First-principles data

When TiSCl (space group C2/m) is calculated with rev-vdW-DF2, the E_form is -1.65 eV atom⁻¹.
We ran DFT (PBEsol) on NaTiS2 (space group No. 164) and found that its E_form is -1.43 eV atom⁻¹.
When Sr2Sc2O5 (space group P4/mmm) is calculated with vdW-DF2, the E_form is -3.61 eV atom⁻¹.
When SbSiSe (space group No. 129) is calculated with rev-vdW-DF2, the E_form is 0.18 eV atom⁻¹.
When PtNi3Cu3Al (space group No. 160) is calculated with HSE06 hybrid DFT, the E_form is -0.13 eV atom⁻¹.
We ran r2SCAN meta-GGA on BaPb (space group No. 194) and found that its E_form is -0.58 eV atom⁻¹. In the lab, BaPb (Cmcm) shows a formation enthalpy of -36 kcal/mol (298 K).
When YC (space group No. 194) is calculated with r2SCAN meta-GGA, the E_form is 0.15 eV atom⁻¹.
We ran HSE06 hybrid DFT on SrLaSn4 (space group P2/m) (remark: doubtful: it includes the strain energy of another functional's geometry) and found that its E_form is -0.52 eV atom⁻¹.
When ordered Mg0.5Zn0.5Pd (space group No. 225) is calculated with r2SCAN meta-GGA, the E_form is -0.66 eV atom⁻¹.
When Cu3Au2AgPb2 (space group No. 38) is calculated with r2SCAN meta-GGA, the E_form is 0.10 eV atom⁻¹.
We ran DFT (PBEsol) on Ti3TaRu3Co (space group No. 99) and found that its E_form is -0.57 eV atom⁻¹.
When Zr3Pd2Ni2P4 (space group No. 6) is calculated with DFT (PBEsol), the E_form is -1.08 eV atom⁻¹.
When SiH3F (space group No. 14) is calculated with rMS-RPBEl (remark: doubtful: it includes the strain energy of another functional's geometry), the E_form is -0.70 eV atom⁻¹.
We ran MACE-MPA-0 (machine-learned potential) on OsAs6O12 (space group No. 148) (remark: doubtful: it includes the strain energy of another functional's geometry) and found that its E_form is -1.24 eV atom⁻¹.
When SrBa2YTe4 (space group No. 10) is calculated with HSE06 hybrid DFT, the E_form is -1.86 eV atom⁻¹.
When Cd6Ni2Pt (space group No. 164) is calculated with MACE-MPA-0 (machine-learned potential), the E_form is 0.00 eV atom⁻¹.
We ran OFR2 on Sc4GeSe3 (space group No. 13) (remark: doubtful: it includes the strain energy of another functional's geometry) and found that its E_form is -1.58 eV atom⁻¹.
We ran PET-OMat-S (machine-learned potential) on Y3Ag4Al2 (space group No. 12) and found that its E_form is -0.38 eV atom⁻¹.
When BaMo2O4 (space group I41/amd) is calculated with DFT (PBEsol), the E_form is -1.79 eV atom⁻¹.
We ran DFT (PBEsol) on Zr4FeCo (space group No. 97) and found that its E_form is -0.24 eV atom⁻¹.
We ran RPA@r²SCAN on Hf4NbC5 (space group No. 87) and found that its E_form is -0.99 eV atom⁻¹.
When Ti2AuAg (space group No. 51) is calculated with DFT-LDA (remark: doubtful: it includes the strain energy of another functional's geometry), the E_form is -0.27 eV atom⁻¹.
When Cr6GaP (space group No. 200) is calculated with SevenNet-l3i5 (machine-learned potential), the E_form is -0.29 eV atom⁻¹.
We ran DFT (PBEsol) on Sc2NiAl4Ge2 (space group No. 139) and found that its E_form is -0.61 eV atom⁻¹.